Calculated properties

| Compound | Symmetry | Method | Result |
|---|---|---|---|
| RhZnAl4 | I41/amd, No. 141 | r2SCAN meta-GGA | maximum ρλ over the transport axes 10.9 ×10⁻¹⁶ Ω m² |
| HfMnGe | I4/mmm, No. 139 | r2SCAN meta-GGA | maximum ρλ over the transport axes 30.1 ×10⁻¹⁶ Ω m² |
| La2Ga2Si | C2/m, No. 12 | r2SCAN meta-GGA | maximum ρλ over the transport axes 29.4 ×10⁻¹⁶ Ω m² |
| Sr2Ir4GeAs3 | P-4m2, No. 115 | r2SCAN meta-GGA | maximum ρλ over the transport axes 75.1 ×10⁻¹⁶ Ω m² |
| La3P2Se | P-3m1, No. 164 | r2SCAN+rVV10 | maximum ρλ over the transport axes 52.3 ×10⁻¹⁶ Ω m² |
| DyNiO3 | Pnma | r2SCAN+U | maximum ρλ over the transport axes 54.0 ×10⁻¹⁶ Ω m²; charge-current spin polarization P_j 100 % |
| UPdAs2 | P4/nmm | r2SCAN meta-GGA | maximum ρλ over the transport axes 123 ×10⁻¹⁶ Ω m²; charge-current spin polarization P_j -64 % |
| LaIr2Si4 | Pnma, No. 62 | r2SCAN meta-GGA | maximum ρλ over the transport axes 93.4 ×10⁻¹⁶ Ω m² |
| Mg4Pd4Pt5 | I4/m, No. 87 | r2SCAN meta-GGA | maximum ρλ over the transport axes 15.9 ×10⁻¹⁶ Ω m² |
| BaRhAg2In4 | R-3m, No. 166 | r2SCAN meta-GGA | maximum ρλ over the transport axes 120 ×10⁻¹⁶ Ω m² |
| Pd4SiP | Pnma, No. 62 | r2SCAN meta-GGA | maximum ρλ over the transport axes 25.5 ×10⁻¹⁶ Ω m² |
| Sr2Ir3ZnGa4 | P-4m2 | r2SCAN meta-GGA | maximum ρλ over the transport axes 27.3 ×10⁻¹⁶ Ω m² |
| LaMg2Co | Cmcm | r2SCAN meta-GGA | maximum ρλ over the transport axes 51.6 ×10⁻¹⁶ Ω m² |
| TaNbRuPt | Pmmm, No. 47 | r2SCAN meta-GGA | maximum ρλ over the transport axes 6.82 ×10⁻¹⁶ Ω m² |
| NdCo2In | Pmma | r2SCAN meta-GGA | maximum ρλ over the transport axes 30.6 ×10⁻¹⁶ Ω m²; charge-current spin polarization P_j 44 % |
| Pt5Al3 | Pbam | r2SCAN meta-GGA | maximum ρλ over the transport axes 26.3 ×10⁻¹⁶ Ω m² |
| Y3HfP4 | Cmmm | r2SCAN meta-GGA | maximum ρλ over the transport axes 24.5 ×10⁻¹⁶ Ω m² |
| CaPdAg | Imma, No. 74 | r2SCAN meta-GGA | maximum ρλ over the transport axes 18.5 ×10⁻¹⁶ Ω m² |
| Zr3Zn3Ga | Imm2 | r2SCAN meta-GGA | maximum ρλ over the transport axes 51.6 ×10⁻¹⁶ Ω m² |
| Ca2LaNi | Cmcm | r2SCAN meta-GGA | maximum ρλ over the transport axes 32.8 ×10⁻¹⁶ Ω m²; charge-current spin polarization P_j -13 % |
| MgPt4ZnGa2 | R-3m | r2SCAN meta-GGA | maximum ρλ over the transport axes 11.5 ×10⁻¹⁶ Ω m² |
| LaGa4 | Imma, No. 74 | r2SCAN meta-GGA | maximum ρλ over the transport axes 18.5 ×10⁻¹⁶ Ω m² |
| CaAuIn | Pnma | r2SCAN meta-GGA | maximum ρλ over the transport axes 31.8 ×10⁻¹⁶ Ω m² |
| MnNi12Zn3 | P4/mmm, No. 123 | r2SCAN meta-GGA | maximum ρλ over the transport axes 13.0 ×10⁻¹⁶ Ω m²; charge-current spin polarization P_j 31 % |